Computed values

At the DFT (PBEsol) level, trigonal LaCrTeO6 (P-31c, no. 163) (ε_[11-20] = +2.25%, uniaxial) shows a largest local spin magnetic moment μ_spin of 2.690 μ_B, a total energy per atom referenced to zero strain of 3.139 meV/atom and an applied uniaxial stress (σ > 0 for tension) of 3.537 GPa. At the PBE0 level, tetragonal Na5CoSO2 (P4/mmm, no. 123) (-1.5% (001) biaxial strain) shows a largest local spin magnetic moment μ_spin of 1.943 μ_B.